Relaxed structures from a DFT study of As on O's site at the threading screw (c-type) dislocation in ZnO (P63mc)

They can include metastable forms and reference structures, such as a clean host or a free molecule. Learned potentials proposed many of the starting structures, and made any amorphous part.

The defect in the dipole's cell (AsO335Zn336, charge +2, net moment 1 μB), relaxed in r2SCAN:
672
Lattice="17.7143 -19.567 2.6031 20.9673 19.567 -2.603 0 0 10.4225" pbc="T T T"
O 27.657 12.121 -1.498
O 18.034 12.132 -1.371
O 21.24 12.127 -1.253
O 24.454 12.132 -1.297
O 16.415 14.934 -1.312
Zn 14.751 10.25 -1.054
O 22.853 14.947 -1.088
O 19.627 14.954 -1.114
Zn 16.386 7.489 -0.86
Zn 27.702 10.247 -0.919
Zn 26.067 7.459 -0.782
Zn 17.997 10.246 -0.784
Zn 16.37 13.006 -0.823
O 21.238 17.749 -0.804
Zn 19.598 7.445 -0.674
Zn 21.228 10.241 -0.672
Zn 24.463 10.252 -0.719
Zn 26.101 13.043 -0.708
Zn 17.973 4.658 -0.592
Zn 22.838 7.449 -0.647
Zn 19.619 13.036 -0.619
Zn 22.858 13.039 -0.586
Zn 21.207 4.663 -0.488
Zn 24.453 4.657 -0.542
Zn 17.988 15.802 -0.464
Zn 21.246 15.82 -0.371
Zn 19.592 1.885 -0.248
Zn 22.815 1.887 -0.226
O 35.685 1.873 -0.238
O 5.138 4.656 -0.122
Zn 1.91 0.897 0.106
Zn 5.138 0.891 0.089
O 8.31 4.786 0.07
Zn 14.571 -0.886 0.16
Zn 8.328 0.849 0.173
Zn 37.365 0.887 0.174
O 32.432 1.893 0.179
O 9.772 2.141 0.156
O 34.094 4.671 0.235
Zn 27.522 -0.848 0.258
Zn 34.138 0.839 0.328
O 9.997 7.475 0.407
Zn 16.332 -3.664 0.495
Zn 6.743 3.668 0.486
Zn 26.019 -3.682 0.557
O 11.65 4.661 0.589
O 11.602 10.282 0.568
O 30.964 -4.628 0.747
Zn 11.539 1.548 0.735
O 30.835 4.644 0.72
Zn 13.122 -3.587 0.836
Zn 8.287 6.587 0.843
O 13.215 7.484 0.779
Zn 27.589 -6.589 0.945
Zn 30.647 -1.407 0.871
Zn 9.834 3.933 0.911
O 29.247 7.443 0.915
O 14.808 10.295 0.927
Zn 29.13 -3.961 1.006
Zn 32.561 3.76 0.981
O 8.286 -4.618 1.076
O 13.443 2.004 1.059
O 14.829 4.707 1.125
O 16.421 7.483 1.118
O 27.636 10.24 1.06
Zn 11.568 -6.498 1.227
O 9.963 -1.716 1.191
O 29.317 1.809 1.175
O 27.614 4.639 1.19
Zn 11.541 6.535 1.207
O 26.019 7.445 1.195
O 18.02 10.28 1.192
O 16.414 13.098 1.152
Zn 31.095 1.144 1.302
O 19.606 7.441 1.304
O 22.82 7.441 1.332
O 21.222 10.263 1.305
O 24.428 10.271 1.259
O 26.046 13.088 1.274
Zn 9.955 -9.319 1.373
Zn 30.855 -6.522 1.366
O 5.112 -4.618 1.401
O 32.495 -1.871 1.419
O 17.982 4.618 1.388
O 24.429 4.613 1.441
Zn 30.922 6.523 1.356
Zn 13.137 9.345 1.388
O 19.628 13.087 1.357
O 22.833 13.083 1.391
Zn 9.979 -3.691 1.493
O 21.201 4.621 1.492
Zn 29.307 9.322 1.534
O 18.029 15.894 1.51
Zn 8.357 -6.51 1.603
O 6.726 -1.814 1.569
O 16.34 1.773 1.647
O 26.085 1.802 1.649
Zn 13.144 3.832 1.642
Zn 29.3 3.756 1.6
Zn 14.749 6.592 1.647
Zn 14.735 12.141 1.576
O 21.235 15.887 1.606
O 3.514 -1.815 1.745
O 19.574 1.811 1.732
Zn 27.681 6.547 1.712
Zn 16.362 9.352 1.71
Zn 27.675 12.083 1.743
Zn 32.435 -3.816 1.821
O 35.691 -1.803 1.785
O 22.822 1.815 1.753
Zn 26.062 9.32 1.8
Zn 17.962 6.522 1.896
Zn 24.444 6.523 1.948
Zn 19.596 9.317 1.893
Zn 22.836 9.32 1.927
Zn 17.989 12.122 1.861
Zn 24.464 12.121 1.936
Zn 16.373 14.901 1.898
Zn 6.773 -3.742 1.997
Zn 16.323 3.724 1.98
Zn 21.203 6.526 2.002
Zn 21.229 12.109 1.98
O 17.905 -0.993 2.06
O 21.173 -0.976 2.058
O 24.423 -0.975 2.099
O 1.901 0.971 2.087
O 5.154 0.982 2.076
Zn 26.068 3.741 2.059
Zn 19.624 14.893 2.123
Zn 22.86 14.9 2.145
Zn 3.526 -3.74 2.178
O 14.546 -1.05 2.191
Zn 11.07 -0.637 2.239
O 8.37 1.015 2.173
O 37.338 0.966 2.154
Zn 19.565 3.736 2.166
Zn 22.812 3.74 2.188
O 19.568 -3.755 2.343
O 27.627 -0.982 2.253
Zn 8.278 -0.922 2.26
Zn 14.617 0.959 2.268
Zn 27.71 0.965 2.313
O 34.089 0.979 2.327
O 19.603 -14.915 2.436
O 22.826 -3.75 2.374
Zn 5.148 -0.958 2.437
Zn 17.942 0.945 2.436
Zn 21.262 17.679 2.422
O 16.346 -14.919 2.547
O 21.203 -6.529 2.535
O 16.314 -3.758 2.473
O 26.091 -3.737 2.549
Zn 1.914 -0.958 2.503
Zn 34.052 -1.012 2.492
Zn 37.347 -0.972 2.538
Zn 21.186 0.952 2.472
Zn 24.445 0.965 2.459
O 6.762 3.76 2.476
O 17.975 -12.133 2.622
O 21.218 -12.118 2.587
O 19.59 -9.327 2.62
O 17.963 -6.534 2.586
O 24.457 -6.527 2.644
O 24.431 -12.072 2.706
O 16.357 -9.343 2.737
O 22.823 -9.304 2.656
O 11.55 1.124 2.676
O 14.738 -12.115 2.812
O 14.724 -6.58 2.793
O 13.075 -3.803 2.822
Zn 16.273 -1.81 2.825
Zn 19.537 -1.833 2.777
Zn 22.776 -1.828 2.808
Zn 3.534 1.828 2.806
O 8.354 6.577 2.819
O 26.077 -9.324 2.852
O 27.685 -6.547 2.922
Zn 6.741 1.83 2.901
O 9.957 3.858 2.862
Zn 18.006 -15.881 3.024
Zn 21.23 -15.887 2.988
O 13.108 -9.33 3.006
Zn 21.184 -4.627 3.043
O 29.306 -3.825 2.958
Zn 25.958 -1.81 2.965
Zn 35.797 1.805 2.99
O 32.433 3.712 2.971
O 11.486 -12.128 3.134
Zn 17.962 -4.625 3.096
Zn 24.412 -4.626 3.139
Zn 5.117 4.636 3.099
Zn 14.791 -15.893 3.216
Zn 19.612 -13.081 3.175
Zn 22.822 -13.081 3.217
Zn 21.207 -10.26 3.248
Zn 19.592 -7.444 3.207
Zn 22.802 -7.426 3.241
O 11.494 -6.517 3.207
Zn 9.828 1.927 3.2
O 11.603 6.509 3.189
Zn 16.392 -13.077 3.287
Zn 18.001 -10.272 3.287
Zn 16.393 -7.46 3.33
O 30.932 -6.45 3.349
Zn 14.77 -4.678 3.293
Zn 28.938 -1.966 3.278
As 31.089 -0.353 3.299
O 30.851 6.466 3.339
Zn 24.402 -10.228 3.373
O 9.889 -9.321 3.352
Zn 26.004 -7.455 3.439
Zn 13.19 -1.941 3.387
Zn 8.263 4.691 3.377
Zn 34.161 4.66 3.441
O 13.206 9.311 3.366
Zn 13.181 -13.035 3.548
Zn 14.783 -10.249 3.478
Zn 27.571 -4.68 3.47
O 9.772 -3.841 3.461
Zn 32.817 1.906 3.464
O 29.253 9.297 3.514
Zn 27.645 -10.23 3.636
Zn 13.171 -7.453 3.63
O 8.256 -6.552 3.583
O 13.139 3.59 3.609
O 29.15 3.754 3.594
O 14.785 6.47 3.621
Zn 9.927 7.458 3.626
O 14.812 12.138 3.553
O 27.618 6.541 3.691
O 16.404 9.304 3.687
O 27.64 12.1 3.721
Zn 11.561 -10.257 3.789
Zn 29.249 -7.421 3.767
Zn 11.548 -4.627 3.798
O 32.539 -3.607 3.804
Zn 11.479 4.652 3.842
O 26.029 9.32 3.777
Zn 11.537 10.267 3.802
O 18.025 12.125 3.837
Zn 30.9 4.608 3.943
O 17.993 6.474 3.874
O 24.422 6.485 3.928
O 19.618 9.299 3.871
O 22.832 9.306 3.905
O 24.45 12.14 3.914
O 16.429 14.958 3.872
Zn 9.956 -7.456 3.999
Zn 30.816 -4.61 4.013
O 6.69 -3.647 3.986
O 11.349 -1.371 3.952
O 16.363 3.649 3.958
O 26.012 3.663 4.046
O 21.21 6.488 3.98
Zn 13.12 7.451 4.028
O 21.237 12.124 3.958
O 19.577 3.681 4.143
Zn 29.312 7.445 4.137
O 19.635 14.942 4.103
O 22.861 14.949 4.124
O 3.479 -3.676 4.157
O 8.192 -0.786 4.24
O 22.796 3.683 4.166
Zn 14.744 10.254 4.158
Zn 9.565 -2.143 4.327
O 14.6 0.837 4.266
O 27.405 0.795 4.311
O 30.277 0.833 4.302
Zn 12.761 1.731 4.331
Zn 14.681 4.617 4.316
Zn 16.342 7.441 4.347
Zn 27.693 10.228 4.301
Zn 8.285 -4.764 4.362
O 5.08 -0.874 4.415
O 17.914 0.887 4.411
O 21.148 0.891 4.449
O 24.331 0.87 4.437
Zn 27.605 4.757 4.431
Zn 26.039 7.48 4.435
Zn 17.977 10.235 4.421
Zn 16.367 13.032 4.37
O 21.268 17.748 4.403
O 1.883 -0.886 4.48
O 34.161 -0.857 4.499
O 37.353 -0.882 4.514
Zn 28.749 2.129 4.485
Zn 19.575 7.441 4.534
Zn 21.215 10.238 4.539
Zn 24.45 10.262 4.494
Zn 26.097 13.051 4.505
Zn 5.122 -4.656 4.628
Zn 17.921 4.645 4.621
Zn 22.819 7.453 4.565
Zn 19.611 13.024 4.592
Zn 22.852 13.041 4.627
Zn 32.506 -1.895 4.746
Zn 21.174 4.664 4.722
Zn 24.412 4.668 4.672
O 16.335 -1.883 4.813
O 19.571 -1.882 4.758
O 22.82 -1.884 4.788
O 3.539 1.877 4.787
Zn 16.221 1.858 4.775
Zn 17.996 15.792 4.751
Zn 21.252 15.82 4.836
Zn 6.7 -1.87 4.895
O 26.087 -1.87 4.942
O 6.837 1.868 4.885
Zn 25.902 1.891 4.932
O 17.972 -15.821 5.005
O 21.226 -15.818 4.968
O 21.207 -4.655 5.023
Zn 3.506 -1.883 4.984
Zn 35.76 -1.911 4.977
Zn 19.518 1.881 4.953
Zn 22.741 1.889 4.983
O 35.68 1.871 4.972
O 17.954 -4.658 5.075
O 24.476 -4.651 5.12
O 10.167 1.889 5.131
O 5.165 4.647 5.081
O 14.716 -15.838 5.198
O 19.6 -13.04 5.153
O 22.84 -13.026 5.197
O 21.217 -10.237 5.227
O 19.59 -7.449 5.186
O 22.839 -7.432 5.219
O 29.315 -1.912 5.157
O 16.347 -13.046 5.267
O 17.982 -10.265 5.264
O 24.454 -10.218 5.349
O 16.374 -7.497 5.307
O 14.783 -4.783 5.272
Zn 17.957 -0.89 5.284
Zn 21.183 -0.899 5.288
Zn 24.414 -0.89 5.345
Zn 1.921 0.902 5.319
Zn 5.176 0.895 5.305
O 8.419 4.66 5.346
Zn 18.024 -17.739 5.449
O 26.087 -7.444 5.414
O 27.734 -4.654 5.435
O 13.322 -2.135 5.361
Zn 14.769 -0.845 5.378
Zn 8.515 0.889 5.38
Zn 37.364 0.889 5.394
O 32.523 1.981 5.391
O 34.097 4.7 5.416
O 13.108 -13.039 5.526
O 14.727 -10.252 5.457
Zn 27.715 -0.862 5.459
O 27.708 -10.233 5.614
O 13.098 -7.471 5.612
Zn 19.583 -3.683 5.576
Zn 22.816 -3.691 5.6
Zn 34.149 0.83 5.6
O 10.01 7.459 5.605
Zn 19.617 -14.937 5.668
O 29.34 -7.435 5.745
Zn 16.354 -3.666 5.685
Zn 6.76 3.667 5.718
Zn 16.396 -14.939 5.779
Zn 21.212 -12.116 5.819
O 11.494 -10.277 5.769
Zn 17.987 -6.485 5.813
Zn 21.201 -6.484 5.77
O 11.445 -4.654 5.795
Zn 26.046 -3.676 5.777
O 11.639 4.657 5.814
O 11.6 10.266 5.781
Zn 18.003 -12.136 5.856
Zn 19.6 -9.302 5.853
Zn 22.808 -9.286 5.893
Zn 24.428 -6.481 5.881
Zn 11.557 -1.539 5.942
O 30.808 4.611 5.934
Zn 14.789 -12.12 6.042
Zn 24.403 -12.091 5.954
Zn 16.401 -9.339 5.975
O 9.881 -7.472 5.981
Zn 14.809 -6.582 6.047
O 30.966 -4.6 5.985
Zn 8.341 6.5 6.037
O 13.202 7.459 6.003
Zn 26.034 -9.305 6.084
Zn 27.648 -6.5 6.146
Zn 13.263 -3.926 6.116
Zn 9.969 3.592 6.052
O 29.241 7.457 6.119
O 14.806 10.272 6.136
Zn 13.165 -9.331 6.237
Zn 29.253 -3.587 6.171
Zn 30.796 1.498 6.151
Zn 32.591 3.816 6.242
O 8.267 -4.698 6.336
O 9.652 -1.997 6.27
O 14.806 4.624 6.288
O 16.403 7.452 6.323
O 27.652 10.28 6.279
O 16.443 13.03 6.346
Zn 11.559 -12.136 6.372
Zn 11.556 -6.526 6.411
O 13.13 1.723 6.398
O 28.935 2.011 6.427
O 27.569 4.714 6.407
Zn 11.525 6.504 6.444
O 26.008 7.482 6.412
O 18.024 10.247 6.397
Zn 30.912 6.52 6.547
O 19.607 7.436 6.512
O 22.819 7.446 6.544
O 21.226 10.263 6.517
O 24.43 10.288 6.471
O 26.063 13.105 6.484
Zn 9.959 -9.333 6.584
Zn 30.845 -6.487 6.587
O 5.112 -4.609 6.607
O 17.978 4.624 6.604
Zn 13.137 9.324 6.596
O 19.634 13.078 6.57
O 22.842 13.088 6.604
O 32.555 -1.732 6.714
Zn 13.115 3.698 6.704
O 21.199 4.624 6.701
O 24.416 4.623 6.65
Zn 29.314 9.336 6.745
O 18.036 15.887 6.734
O 16.364 1.818 6.772
Zn 14.736 6.515 6.819
Zn 14.741 12.122 6.773
O 21.251 15.886 6.814
Zn 8.346 -6.584 6.853
Zn 9.954 -3.824 6.851
O 6.758 -1.768 6.867
O 19.569 1.818 6.934
O 25.999 1.79 6.909
Zn 29.242 3.878 6.934
Zn 16.357 9.323 6.91
Zn 32.449 -3.759 6.969
O 3.528 -1.809 6.964
O 35.78 -1.826 6.966
O 22.794 1.816 6.964
Zn 27.668 6.605 6.951
Zn 26.072 9.359 7.015
Zn 17.96 6.528 7.105
Zn 19.606 9.308 7.105
Zn 22.844 9.325 7.137
Zn 18.013 12.079 7.073
Zn 24.482 12.138 7.147
Zn 16.438 14.799 7.132
Zn 6.774 -3.719 7.197
Zn 16.32 3.745 7.203
Zn 21.206 6.527 7.213
Zn 24.445 6.532 7.161
Zn 21.242 12.109 7.191
O 17.94 -0.982 7.271
O 21.197 -0.977 7.27
O 24.461 -0.985 7.327
O 1.91 0.977 7.301
O 5.182 0.995 7.288
Zn 26.057 3.742 7.262
Zn 19.645 14.885 7.329
O 17.983 -17.688 7.429
Zn 3.531 -3.736 7.396
O 14.725 -1.011 7.377
Zn 12.021 0.648 7.447
O 37.327 0.973 7.376
O 8.543 1.052 7.412
Zn 19.566 3.74 7.371
Zn 22.809 3.741 7.4
Zn 22.881 14.907 7.355
O 27.82 -1.051 7.493
Zn 8.484 -0.957 7.487
Zn 14.815 0.927 7.467
Zn 27.643 0.93 7.534
O 19.613 -14.917 7.647
O 19.583 -3.754 7.556
O 22.836 -3.761 7.58
Zn 17.942 0.958 7.634
O 34.063 0.992 7.582
Zn 21.294 17.673 7.641
O 21.211 -6.538 7.748
O 16.333 -3.759 7.676
Zn 1.932 -0.951 7.721
Zn 34.259 -0.961 7.723
Zn 5.162 -0.943 7.664
Zn 31.447 -0.598 7.696
Zn 24.387 0.95 7.703
Zn 21.167 0.951 7.687
O 6.777 3.759 7.696
O 16.351 -14.916 7.757
O 17.98 -12.135 7.834
O 21.231 -12.128 7.798
O 19.597 -9.334 7.831
O 17.97 -6.542 7.794
O 26.087 -3.76 7.756
Zn 37.4 -0.964 7.755
O 24.471 -12.12 7.928
O 22.838 -9.324 7.87
O 24.459 -6.533 7.859
O 11.545 -1.115 7.882
O 14.742 -12.108 8.019
O 16.362 -9.344 7.952
O 14.742 -6.573 8.023
Zn 19.565 -1.832 7.993
Zn 22.802 -1.841 8.011
Zn 3.553 1.835 8.009
Zn 6.819 1.812 8.048
O 10.018 3.807 8.04
O 8.368 6.581 8.012
O 26.081 -9.335 8.059
O 27.697 -6.559 8.12
O 13.139 -3.852 8.066
Zn 16.356 -1.828 8.1
Zn 26.061 -1.825 8.104
O 30.876 1.157 8.094
Zn 18.011 -15.877 8.236
Zn 21.244 -15.883 8.197
O 13.107 -9.327 8.215
O 29.332 -3.761 8.167
Zn 35.773 1.836 8.202
O 32.501 3.804 8.215
Zn 17.981 -4.635 8.297
Zn 21.197 -4.634 8.255
Zn 5.131 4.625 8.321
Zn 14.785 -15.884 8.41
Zn 19.619 -13.082 8.388
Zn 22.835 -13.09 8.432
O 11.485 -12.125 8.352
Zn 19.6 -7.451 8.418
O 11.493 -6.501 8.393
Zn 24.419 -4.631 8.363
Zn 13.267 -1.921 8.402
O 11.601 6.52 8.424
Zn 16.393 -13.075 8.499
Zn 18.006 -10.276 8.502
Zn 21.214 -10.268 8.46
Zn 22.811 -7.443 8.451
Zn 8.324 4.681 8.513
O 30.852 6.494 8.527
Zn 24.421 -10.263 8.577
O 9.892 -9.299 8.564
Zn 16.41 -7.468 8.556
Zn 26.017 -7.459 8.634
O 30.922 -6.481 8.568
Zn 14.834 -4.684 8.58
Zn 27.619 -4.668 8.603
Zn 9.904 1.946 8.604
Zn 32.616 1.914 8.604
O 13.207 9.325 8.576
Zn 14.783 -10.245 8.691
Zn 29.168 -1.911 8.709
O 13.32 3.844 8.674
Zn 34.212 4.682 8.679
O 29.254 9.298 8.723
Zn 13.189 -13.022 8.768
Zn 27.643 -10.252 8.844
Zn 13.169 -7.447 8.83
O 8.309 -6.459 8.828
O 9.956 -3.581 8.819
O 14.837 6.557 8.8
Zn 9.923 7.454 8.847
O 14.822 12.13 8.756
O 32.63 -3.798 8.926
O 29.255 3.676 8.899
O 27.647 6.494 8.926
O 16.424 9.336 8.89
Zn 11.559 -10.25 9.004
Zn 29.241 -7.438 8.984
Zn 11.617 -4.642 9.049
Zn 11.546 4.633 9.014
O 26.044 9.309 8.991
Zn 11.531 10.254 9.011
O 18.014 6.485 9.086
O 24.438 6.478 9.139
O 19.63 9.302 9.084
O 22.84 9.304 9.115
Zn 9.975 -7.438 9.232
Zn 30.841 -4.622 9.174
O 6.728 -3.642 9.175
O 11.742 1.372 9.165
O 16.402 3.651 9.192
O 26.047 3.662 9.242
Zn 30.955 4.655 9.158
O 21.227 6.487 9.191
Zn 13.138 7.461 9.219
O 3.508 -3.676 9.373
O 31.021 -1.318 9.37
O 14.898 0.789 9.447
O 19.613 3.679 9.351
O 22.827 3.681 9.378
Zn 29.319 7.449 9.358
Zn 8.415 -4.606 9.527
Zn 10.345 -1.723 9.547
O 8.495 -0.835 9.485
O 27.688 0.821 9.548
Zn 29.368 1.826 9.505
Zn 13.527 2.147 9.538
Zn 6.751 -7.426 9.552
O 5.17 -0.887 9.64
O 18.012 0.877 9.612
Zn 27.682 4.671 9.636
Zn 14.809 4.768 9.573
O 1.918 -0.897 9.698
O 34.21 -0.868 9.701
O 37.377 -0.893 9.732
O 21.214 0.891 9.665
O 24.442 0.89 9.678
Zn 5.17 -4.636 9.841
Zn 32.772 -2.141 9.868
Zn 6.872 -1.852 9.995
O 19.537 -1.879 9.973
O 22.787 -1.887 9.991
O 3.516 1.878 9.989
O 6.756 1.883 10.036
O 16.246 -1.868 10.084
O 26.011 -1.896 10.091
Zn 16.395 1.873 10.098
Zn 26.084 1.885 10.083
O 17.983 -15.815 10.215
O 21.236 -15.812 10.176
O 21.184 -4.654 10.234
Zn 3.567 -1.879 10.187
Zn 35.808 -1.929 10.234
O 24.44 -4.658 10.343
O 17.922 -4.649 10.279
O 12.913 -1.886 10.333
O 14.737 -15.816 10.392
O 19.598 -13.034 10.365
O 22.837 -13.038 10.409
O 21.206 -10.239 10.438
O 19.57 -7.443 10.397
O 22.818 -7.439 10.428
O 16.352 -13.035 10.478
O 17.966 -10.245 10.479
O 16.332 -7.448 10.53
O 14.669 -4.657 10.548
Zn 17.909 -0.893 10.5
Zn 21.156 -0.901 10.499
Zn 24.373 -0.894 10.536
O 24.435 -10.237 10.552
O 26.04 -7.491 10.612
O 27.614 -4.777 10.583
Zn 18.025 -17.732 10.654
O 13.126 -13.016 10.744
O 14.726 -10.234 10.668
O 28.998 -2.131 10.699
O 27.7 -10.239 10.826
O 13.082 -7.456 10.809
Zn 19.56 -3.683 10.786
Zn 22.791 -3.688 10.815
Zn 19.627 -14.933 10.879
Zn 16.411 -14.928 10.988
Zn 21.215 -12.118 11.031
O 11.495 -10.26 10.981
O 29.322 -7.441 10.969
Zn 17.972 -6.475 11.031
Zn 21.186 -6.484 10.98
O 11.451 -4.653 11.021
Zn 18.004 -12.12 11.067
Zn 19.594 -9.297 11.065
Zn 22.801 -9.293 11.1
Zn 24.408 -6.492 11.085
Zn 24.41 -12.112 11.152
Zn 16.387 -9.3 11.185
O 9.89 -7.454 11.207
Zn 14.752 -6.494 11.241
Zn 14.802 -12.098 11.257
Zn 26.012 -9.34 11.295
Zn 13.164 -9.307 11.449
Zn 11.565 -12.121 11.574
O 17.981 -17.688 12.634
